Ag2AuGe (#216)
functional: r²SCAN
colour CIELAB (L*): 84
colour CIELAB (a*): 0.00
colour CIELAB (b*): 3
colour CIELAB (C*): 3